Simulation summary

compound  space group  case  method  enthalpy of formation [eV per atom]  experiment
CrMgN2  #33  -  r2SCAN+rVV10  -0.85  -
Zr2RuIrSn2  P-4m2  -  r2SCAN  -0.59  -
Ni6MnGe  #123  -  r2SCAN+rVV10  -0.22  -
PbZr2N  #194  -  r2SCAN  -1.10  -
ZrF4  #139  -  r2SCAN  -3.92  ZrF4 (monoclinic, C2/c): formation enthalpy = -1911.3 kJ/mol (298 K)
TlLi3O2  #5  -  r2SCANh  -1.63  -
Na2FeO4  Cmcm  -  r2SCANh  -1.37  Na2FeO4 (phase not stated): formation enthalpy = -251 kcal/mol
SnHgNa2S4  #121  -  r2SCAN  -0.78  -
CrAlO4H2  #164  -  r2SCAN  -2.18  -
RhTe6  R-3  -  r2SCAN+rVV10  -0.17  -
Sr2CrNbO6  Fm-3m  -  PBE  -2.74  -
Ac3ScTe6  R-3c  -  r2SCAN+D4  -1.73  -
AgRuO3  Fd-3m  -  r2SCAN  -0.76  -
U2CrN3  #71  non-spin-polarized  r2SCAN  -1.22  -
AgLaSI2  #166  -  r2SCAN+rVV10  -1.43  -
AlKSi3O8  #143  -  r2SCAN  -3.02  AlKSi3O8 (sanidine, C2/m): formation enthalpy = -945.2 kcal/mol